Computed values

| Crystal | Symmetry | Case | Theory | Result | expt. |
|---|---|---|---|---|---|
| W2STe3 | #164 | - | rVV10 | cell volume per atom 24.4 Å3/atom | - |
| Be2ZnSe2Te | #119 | - | DFT (PBEsol) | directionally averaged hole effective mass (harmonic mean) 0.300 m_e; shear modulus (VRH average) 39.50 GPa; Young's modulus (Voigt–Reuss–Hill average) 99.12 GPa; c11 126.8 GPa; c12 25.05 GPa | - |
| Cu3WAs2 | #115 | - | DFT (r2SCAN) | density of states N(E) averaged over approximately EF ± 0.2 eV 0.282 states/eV per atom | - |
| CS14 | #166 | - | HSE06+D3 | calculated Eg (direct) 3.775 eV | - |
| GaBNAs | #187 | (0001) biaxial strain, ε = -1% | PET-OMAD-S+D3(BJ) (machine-learned potential) | cell volume per atom 14.8 Å3/atom | - |
| ZnS | #180 | - | r2SCAN+rVV10 | E_f -0.86 eV/atom | ZnS (zinc blende, F-43m): formation enthalpy -49.2 kcal/mol (298 K) |
| TiZr2S3Se3 | #156 | - | MACE-MPA-0+D3(BJ) (machine-learned potential) | lowest zone-centre optic mode frequency (negative when imaginary) 19.04 cm-1 | - |
| KYSe2 | #164 | - | DFT (PBEsol) | εs 12.7 | - |